Computed values

RPBE on rescaled r2SCAN geometries gives a freestanding 0.61 nm thick membrane with (111) surface orientation, made of CoSi2 (cobalt disilicide) [Fm-3m] (atomic layers: 6, termination: Si on Co (both faces), unrelaxed first interlayer spacing: 0.77 Å, temperature: 300 K, current direction: [10-1]) (remark: not checked against measurements) a ballistic conductance per width G/W at -0.2 eV relative to the Fermi level of 9.89 G₀/nm, a ballistic conductance per width G/W at -0.1 eV relative to the Fermi level of 9.22 G₀/nm, a ballistic conductance per width G/W at +0.1 eV relative to the Fermi level of 7.21 G₀/nm and a ballistic conductance per width G/W at +0.2 eV relative to the Fermi level of 6.18 G₀/nm.
PBEsol on rescaled r2SCAN geometries predicts that a freestanding 1.12 nm thick membrane with (111) surface orientation, made of RuAl (ruthenium aluminide) [Pm-3m] (13 atomic planes, both outermost planes Al, [1-21] transport at 300 K) (remark: not checked against measurements) has a ballistic conductance per width G/W at -0.2 eV relative to the Fermi level of 12.3 G₀/nm, a ballistic conductance per width G/W at -0.1 eV relative to the Fermi level of 11.2 G₀/nm, a ballistic conductance per width G/W at +0.1 eV relative to the Fermi level of 9.00 G₀/nm and a ballistic conductance per width G/W at +0.2 eV relative to the Fermi level of 7.65 G₀/nm.
PBEsol + non-self-consistent spin-orbit coupling on rescaled r2SCAN geometries gives a freestanding 0.94 nm thick membrane with (10-10) surface orientation, made of Ru (ruthenium metal) [P6_3/mmc] (conduction along [1-210] at 300 K, 8 layers of atoms, each face ending in Ru and cut 0.78 Å above the layer beneath) (remark: not checked against measurements; functionals differ widely on its moments) a ballistic Landauer conductance per width of 16.0 G₀/nm, a specific ballistic conductance Gb/A of 1.33 ×10¹⁵ S/m², a ratio of ballistic conductance per cross-sectional area to that of the bulk of 0.912 and an electrical conductivity normalized to the bulk value for the same constant relaxation time of 0.600.
PBEsol + non-self-consistent spin-orbit coupling on rescaled r2SCAN geometries gives a freestanding 1.12 nm thick membrane with (10-10) surface orientation, made of MoP (molybdenum phosphide) [P-6m2] (asymmetric slab of 8 atomic layers, ordered F adlayer of 9.7 atoms/nm² on the P-terminated top surface, T = 300 K, transport along [0001]) (remark: not checked against measurements) a ballistic conductance per width G/W at -0.2 eV relative to the Fermi level of 10.2 G₀/nm, a ballistic conductance per width G/W at -0.1 eV relative to the Fermi level of 8.24 G₀/nm, a ballistic conductance per width G/W at +0.1 eV relative to the Fermi level of 7.80 G₀/nm and a ballistic conductance per width G/W at +0.2 eV relative to the Fermi level of 8.12 G₀/nm.
RPBE on rescaled PBEsol geometries predicts that a freestanding 1.4 nm thick membrane with (111) surface orientation, made of Co (cobalt) [Fm-3m] (7 monolayers, 300 K, transport along [10-1]) (remark: not checked against measurements) has a ballistic Landauer conductance per width of 23.6 G₀/nm, a specific ballistic conductance Gb/A of 1.28 ×10¹⁵ S/m², a ratio of ballistic conductance per cross-sectional area to that of the bulk of 0.801, an electrical conductivity normalized to the bulk value for the same constant relaxation time of 0.814 and a G↑/(G↑ + G↓) in the ballistic limit (↑ = majority spin) of 41 %.
PBEsol + non-self-consistent spin-orbit coupling on rescaled r2SCAN geometries gives a freestanding 0.73 nm thick membrane with (11-20) surface orientation, made of WC (tungsten carbide) [P-6m2] (5 monolayers, 300 K, transport along [1-100]) (remark: not checked against measurements; functionals differ widely on its moments) a ballistic Landauer conductance per width of 2.99 G₀/nm, a specific ballistic conductance Gb/A of 0.319 ×10¹⁵ S/m², a ratio of ballistic conductance per cross-sectional area to that of the bulk of 1.07 and an electrical conductivity normalized to the bulk value for the same constant relaxation time of 0.557.
RPBE on rescaled r2SCAN geometries predicts that a freestanding 1.82 nm thick membrane with (110) surface orientation, made of NiAl (nickel monoaluminide) [Pm-3m] (9 layers of atoms, upper face decorated with ordered fluorine adatoms (8.6 nm⁻²), J ∥ [1-10], T = 300 K) (remark: not checked against measurements) has a ballistic Landauer conductance per width of 20.1 G₀/nm, a specific ballistic conductance Gb/A of 0.840 ×10¹⁵ S/m², a ratio of ballistic conductance per cross-sectional area to that of the bulk of 0.843, an electrical conductivity normalized to the bulk value for the same constant relaxation time of 0.708 and a ballistic conductance relative to the clean film along the same crystal direction of 0.943.
RPBE on rescaled r2SCAN geometries predicts that a freestanding 0.61 nm thick membrane with (100) surface orientation, made of Al3Sc (scandium trialuminide) [Pm-3m] (3 atomic planes, Al termination on each side, ordered Cl adsorption on the top surface at 6 atoms nm⁻², [011] transport at 300 K) (remark: not checked against measurements) has a ballistic conductance per width G/W at -0.2 eV relative to the Fermi level of 4.72 G₀/nm, a ballistic conductance per width G/W at -0.1 eV relative to the Fermi level of 4.75 G₀/nm, a ballistic conductance per width G/W at +0.1 eV relative to the Fermi level of 4.50 G₀/nm and a ballistic conductance per width G/W at +0.2 eV relative to the Fermi level of 4.36 G₀/nm.
RPBE on rescaled r2SCAN geometries predicts that a freestanding 1.12 nm thick membrane with (101) surface orientation, made of CuAl2 (copper dialuminide) [I4/mcm] (atomic layers: 18, termination: Al on Cu (both faces), unrelaxed first interlayer spacing: 0.34 Å, temperature: 300 K, current direction: [1-1-1]) (remark: not checked against measurements; partly reconstructed from the ideal cut) has a ballistic Landauer conductance per width of 7.90 G₀/nm, a specific ballistic conductance Gb/A of 0.534 ×10¹⁵ S/m², a ratio of ballistic conductance per cross-sectional area to that of the bulk of 0.550 and an electrical conductivity normalized to the bulk value for the same constant relaxation time of 0.366.
r²SCAN predicts that a free-standing 0.48 nm thick (111) film of Nb [Im-3m] (5 atomic layers, 300 K, current along [1-21]) (remark: not checked against measurements) has a ballistic conductance per width G/W at -0.2 eV relative to the Fermi level of 3.97 G₀/nm, a ballistic conductance per width G/W at -0.1 eV relative to the Fermi level of 3.66 G₀/nm, a ballistic conductance per width G/W at +0.1 eV relative to the Fermi level of 3.98 G₀/nm and a ballistic conductance per width G/W at +0.2 eV relative to the Fermi level of 4.45 G₀/nm.
RPBE on rescaled r2SCAN geometries gives a freestanding 0.59 nm thick membrane with (001) surface orientation, made of NbAs (niobium arsenide) [I4_1md] (asymmetric slab of 4 atomic layers, ordered Cl adlayer (8.3 atoms/nm²) on the Nb-terminated top surface, 300 K, transport along the lower-conductivity in-plane <100> direction) (remark: not checked against measurements) a ballistic conductance per width G/W at -0.2 eV relative to the Fermi level of 3.15 G₀/nm, a ballistic conductance per width G/W at -0.1 eV relative to the Fermi level of 2.42 G₀/nm, a ballistic conductance per width G/W at +0.1 eV relative to the Fermi level of 2.03 G₀/nm and a ballistic conductance per width G/W at +0.2 eV relative to the Fermi level of 1.95 G₀/nm.
RPBE on rescaled r2SCAN geometries predicts that a free-standing 0.34 nm thick (110) film of PtAl [P213] (6 atomic layers, both faces Al-terminated and cut 0.65 Å above the next Al/Pt layer, 300 K, current along [001]) (remark: not checked against measurements) has a ballistic conductance per width G/W at -0.2 eV relative to the Fermi level of 4.30 G₀/nm, a ballistic conductance per width G/W at -0.1 eV relative to the Fermi level of 4.51 G₀/nm, a ballistic conductance per width G/W at +0.1 eV relative to the Fermi level of 4.79 G₀/nm and a ballistic conductance per width G/W at +0.2 eV relative to the Fermi level of 4.31 G₀/nm.
PBEsol + non-self-consistent spin-orbit coupling on rescaled r2SCAN geometries predicts that a freestanding 1.19 nm thick membrane with (111) surface orientation, made of Au (gold) [Fm-3m] (5 monolayers, 300 K, transport along [1-21]) (remark: not checked against measurements) has a ballistic conductance per width G/W at -0.2 eV relative to the Fermi level of 12.9 G₀/nm, a ballistic conductance per width G/W at -0.1 eV relative to the Fermi level of 13.1 G₀/nm, a ballistic conductance per width G/W at +0.1 eV relative to the Fermi level of 13.5 G₀/nm and a ballistic conductance per width G/W at +0.2 eV relative to the Fermi level of 13.6 G₀/nm.
RPBE on rescaled r2SCAN geometries gives a free-standing 0.22 nm thick (111) film of Rh [Fm-3m] (1 atomic layer, 300 K, current along [10-1]) (remark: not checked against measurements) a ballistic conductance per width G/W at -0.2 eV relative to the Fermi level of 9.25 G₀/nm, a ballistic conductance per width G/W at -0.1 eV relative to the Fermi level of 9.33 G₀/nm, a ballistic conductance per width G/W at +0.1 eV relative to the Fermi level of 9.44 G₀/nm and a ballistic conductance per width G/W at +0.2 eV relative to the Fermi level of 8.63 G₀/nm.
RPBE on rescaled r2SCAN geometries predicts that a freestanding 1.83 nm thick membrane with (111) surface orientation, made of W (tungsten) [Im-3m] (20 monolayers, 300 K, transport along [10-1]) (remark: not checked against measurements) has a ballistic conductance per width G/W at -0.2 eV relative to the Fermi level of 11.2 G₀/nm, a ballistic conductance per width G/W at -0.1 eV relative to the Fermi level of 10.6 G₀/nm, a ballistic conductance per width G/W at +0.1 eV relative to the Fermi level of 8.05 G₀/nm and a ballistic conductance per width G/W at +0.2 eV relative to the Fermi level of 7.95 G₀/nm.
r²SCAN predicts that a freestanding 0.21 nm thick membrane with (110) surface orientation, made of RhAl (rhodium aluminide) [Pm-3m] (1-atomic-layer slab, [001] transport direction, 300 K) (remark: not checked against measurements; magnetic here, unlike the bulk, perhaps spuriously) has a ballistic conductance per width G/W at -0.2 eV relative to the Fermi level of 2.81 G₀/nm, a ballistic conductance per width G/W at -0.1 eV relative to the Fermi level of 2.60 G₀/nm, a ballistic conductance per width G/W at +0.1 eV relative to the Fermi level of 3.15 G₀/nm and a ballistic conductance per width G/W at +0.2 eV relative to the Fermi level of 3.24 G₀/nm.